Computed values

Mo4S2Se3Te3 (space group P1), neutral Mo vacancy (next to 2 S, 1 Se and 3 Te), 24-atom cell, from the pure elements
functional: LDA
remark: doubtful: it includes the strain energy of another functional's geometry
E_form: 4.07 eV

Y3Au2Al (space group P4/mmm), neutral B interstitial, 24-atom cell
functional: r2SCAN+SOC
density of states within about 0.4 eV of the Fermi energy: 0.515 states/eV per atom

GaIn₃As₃Sb (space group P1)
functional: HSE06
calculated energy of the lowest unoccupied state relative to the highest occupied state: 0.024 eV

Mo₃WSSe₇ (space group P3m1), neutral selenium interstitial (Seᵢ), 36-atom cell
functional: PBEsol
calculated widest band gap in the vicinity of the Fermi level: 0.313 eV
calculated energy of the lowest unoccupied state relative to the highest occupied state: 0.313 eV

Mg-Mn-Au compound MgMnAu₁₄ (space group P4/mmm)
functional: r²SCAN
a: 5.828 Å
lattice parameter c: 8.178 Å

Mg-Rh-In compound MgRh₃In₂ (space group P3̄m1)
functional: HSE06
calculated band gap: 0.00 eV

hafnium zinc oxide (Hf₃ZnO) (space group Cmcm), (110) slab, 6.4 Å film
functional: PBEsol
density of states within about 0.2 eV of the Fermi energy: 0.996 states/eV per atom

potassium zinc antimonide (KZnSb) (space group P6̄m2), (112̄0) slab, 4.5 Å film
functional: optPBE-vdW
EA: 2.64 eV

BiNbO4 (space group P-1), Pt substituting for Nb (site 1 of 2), 1 in 4
functional: r²SCAN
a: 5.536 Å
lattice constant b: 7.653 Å
lattice parameter c: 7.745 Å
average bond length at the dopant site (6 nearest neighbors): 1.982 Å
relative change in volume per atom: -2.881 %

Mo₄Ti₄C₃N₅ (space group P3m1)
functional: r²SCAN
formation energy: -0.83 eV/atom

Cu-Al compound Cu₃Al (space group P6₃/mmc), (0001) slab, 8.4 Å film
functional: WC
remark: doubtful
density of states within about 0.2 eV of the Fermi energy: 0.394 states/eV per atom

AgClBr₂ (space group C2/m)
functional: r²SCAN
volume per atom: 27.9 Å³ per atom

cobalt hafnium germanide (Co₂Hf₃Ge₄) (space group C2/m), (010) slab, 6.0 Å film
functional: HSEsol
net spin moment: 0.33 μB per atom

JBW-type silicon(IV) oxide, nitrogen substituting for oxygen (N(O)) (site 2 of 4), 1 in 24
functional: RS-DDH
calculated energy of the lowest unoccupied state relative to the highest occupied state: 6.314 eV
total magnetization of the cell: 1 μ_B
largest single-site spin moment (m_max): 0.623 μ_B

Cs-Rb-Ni-Bi compound CsRbNiBi₂ (space group Cmcm)
functional: PET-OMat-S+D3(BJ) (machine-learned potential)
formation energy: -0.17 eV/atom

rubidium chromium chloride (RbCrCl₃) (space group C2/c), (100) slab, 12.0 Å film
functional: PBEsol
remark: not the ground state
VBM depth below vacuum: 3.44 eV